Crystal; Symmetry; Case; Method; Mean atomic volume [A^3/atom]
Ru4W3Ta2; P-3m1; -; DFT (r2SCAN); 15.5
Ti2As; P4/nmm; -; MACE-MPA-0 (machine-learned potential); 15.4
InLaN; P4/nmm; -; hybrid DFT (HSE06); 27.1
VBa2O4; I4/mmm; under biaxial strain of +2% in the (100) plane; DFT (PBEsol); 14.8
Ga4NAs3; Amm2; -; hybrid DFT (HSE06); 19.7
Pb2AlTaO6; Fm-3m; -3% biaxial strain in the (001) plane; DFT (r2SCAN); 11.7
WV4C4; I4/m; -; hybrid DFT (HSE06); 9.8
GaSc2YN4; Cmmm; under biaxial strain of -1.6% in the (001) plane; DFT (PBEsol); 11.3